Within rev-vdW-DF2, the reaction AlH3* + CuI* → AlH3I* + Cu* on Al/Cu-terminated η2-CuAl(001) (axes b < c < a) (remark: this method missed its lab check) is found to have an activation barrier from reactants adsorbed at infinite separation of 0.73 eV.